Simulation summary

Crystal; Method; Mo-Cl distance in the transition state (breaking bond) [Å]; Magnitude of the transition state's imaginary frequency (rigid slab) [cm-1]; Net Bader charge on the adsorbate in the transition state [e]; Zero-point correction to the forward barrier [eV]
dissociation of adsorbed MoCl2 into adsorbed MoCl and Cl on Mo(111); rev-vdW-DF2; 3.09; 61; -0.99; -0.01